Calculated properties

* Mg2AgGaTe4 in I-42m, +4.5% uniaxial strain along [001]: TM strain energy E_s 5.463 meV atom⁻¹, σ (uniaxial, tension positive) 1.045 GPa
* tetragonal SnSi₂Ge₃ in I4̄m2, uniaxial [001] strain of -2%: r2SCAN-L strain energy E_s 2.999 meV atom⁻¹, σ (uniaxial, tension positive) -1.542 GPa
* trigonal GaSnAgF₆ in P312, -3% (112̄0) biaxial strain: r²SCAN strain energy E_s -1.443 meV atom⁻¹, average in-plane stress (σ_xx + σ_yy)/2 (tensile > 0) 0.260 GPa
* ZrSe2Br2 in C2/m, -1.2% biaxial strain in the (001) plane: r2SCAN+D3(BJ) strain energy E_s 2.326 meV atom⁻¹, average in-plane stress (σ_xx + σ_yy)/2 (tensile > 0) -1.144 GPa
* MgHg4S4Se in R3m, +0.8% biaxial strain in the (0001) plane: r2SCAN+D3(BJ) strain energy E_s 0.932 meV atom⁻¹, average in-plane stress (σ_xx + σ_yy)/2 (tensile > 0) 0.730 GPa
* GaSb, +0.8% (111) biaxial strain: LAK strain energy E_s 1.578 meV atom⁻¹, average in-plane stress (σ_xx + σ_yy)/2 (tensile > 0) 0.885 GPa
* monoclinic Au₂ScLuO₆ in P2/m, biaxially strained by +4.5% in the (100) plane, cell otherwise fixed: r2SCAN+SOC strain energy E_s 62.77 meV atom⁻¹, average in-plane stress (σ_xx + σ_yy)/2 (tensile > 0) 15.07 GPa
* trigonal HgSe in P3₂21, uniaxial [11̄00] strain of -1.5%: r²SCAN strain energy E_s 0.356 meV atom⁻¹, σ (uniaxial, tension positive) -0.278 GPa
* orthorhombic SnTi₂PbO₆ in Amm2, +2.4% (001) biaxial strain: SevenNet-0 (machine-learned potential) strain energy E_s 6.868 meV atom⁻¹, average in-plane stress (σ_xx + σ_yy)/2 (tensile > 0) 3.270 GPa
* CoPdGe4 in R-3m, -2% biaxial strain in the (0001) plane: r2SCAN+rVV10 (remark: doubtful) strain energy E_s 0.886 meV atom⁻¹
* orthorhombic ZnMgO₂ in Pmmn, +0.75% (100) biaxial strain: rigid-ion Morse (force field) strain energy E_s 1.159 meV atom⁻¹, average in-plane stress (σ_xx + σ_yy)/2 (tensile > 0) 2.633 GPa
* MgZn2Se3 in I-4m2, -1% biaxial strain in the (001) plane: optPBE-vdW strain energy E_s 0.981 meV atom⁻¹, average in-plane stress (σ_xx + σ_yy)/2 (tensile > 0) -0.622 GPa
* tetragonal GaAgZr₄ in I422, uniaxial [100] strain of -2.4%: MACE-MPA-0 (machine-learned potential) strain energy E_s 0.951 meV atom⁻¹, σ (uniaxial, tension positive) -0.579 GPa
* zinc-blende AlP in F-43m, +4.5% shear strain between [110] and [001]: r2SCAN+D3(BJ)-ATM strain energy E_s 8.662 meV atom⁻¹, shear stress σ_s 3.030 GPa
* tetragonal PtS in P4₂/mmc, [110]–[001] shear strain: +0.75%: GGA-PBEsol strain energy E_s 0.092 meV atom⁻¹, shear stress σ_s 0.213 GPa
* orthorhombic Au₄Sr₄As₃P in Imm2, -0.5% (001) biaxial strain: MACE-MPA-0 (machine-learned potential) strain energy E_s 0.261 meV atom⁻¹, average in-plane stress (σ_xx + σ_yy)/2 (tensile > 0) -0.316 GPa